DFT (LDA) gives tetragonal Zn₄Si (zinc silicide) in I4/m an electronic DOS in a window of about ±0.2 eV centered on the Fermi energy of 0.284 states/eV per atom. HISS predicts that cubic intermetallic PtAg₃ in Pm3̄m has an electronic DOS in a window of about ±0.2 eV centered on the Fermi energy of 0.235 states/eV per atom and an average band velocity magnitude at EF of 11.89 10⁵ m/s. DFT-HSE06 predicts that orthorhombic intermetallic La₂CuAu in Amm2 (in the unit cell of La₂PtAu) has an electronic DOS in a window of about ±0.2 eV centered on the Fermi energy of 0.619 states/eV per atom and an average band velocity magnitude at EF of 3.917 10⁵ m/s. DFT-HSE06 predicts that orthorhombic IrSi has an electronic DOS in a window of about ±0.2 eV centered on the Fermi energy of 0.256 states/eV per atom. vdW-DF-cx gives cubic Sn₃Ge (tin germanide) in Fm3̄m (remark: doubtful: the k-mesh, or the interpolation on it, may be too coarse) an electronic DOS in a window of about ±0.2 eV centered on the Fermi energy of 0.542 states/eV per atom and an average band velocity magnitude at EF of 11.97 10⁵ m/s. HISS predicts that hexagonal Sn₂Se (tin selenide) in P6₃/mmc (remark: doubtful) has an electronic DOS in a window of about ±0.2 eV centered on the Fermi energy of 0.393 states/eV per atom. MS1 predicts that rhombohedral CrZrCN in R3m (remark: not the ground state) has an electronic DOS in a window of about ±0.2 eV centered on the Fermi energy of 0.233 states/eV per atom, an average band velocity magnitude at EF of 4.207 10⁵ m/s, a spin polarization ratio near the Fermi energy of 53.65 % and a highest spin magnetic moment among all atomic sites of 2.677 Bohr magnetons. WC+SOC gives trigonal AlB₃P₂As₂ in P3m1 an electronic DOS in a window of about ±0.2 eV centered on the Fermi energy of 0.151 states/eV per atom.